Computed values

When orthorhombic Rh5 Sb1 Zr2 (space group Pbam) is calculated with r2SCAN meta-GGA, the electrons per atom (filled shells, Sb 5p) is 3.3 and the band centre from the Fermi level (filled shells, Sb 5p) is -5.00 eV.